Calculated properties

r²SCAN run on CaGa2Sr2 [#166] finished: luminous transmittance of a 10 nm thick film = 33 %, width of the energy range where the principal components of Re ε differ in sign = 0.00 eV, mean interband ε″ (800–2500 nm) = 22
r²SCAN+rVV10 run on Sn6As2TeSe3 [C2/m] finished: luminous transmittance of a 10 nm thick film = 9 %, width of the energy range where the principal components of Re ε differ in sign = 0.04 eV, mean interband ε″ (800–2500 nm) = 10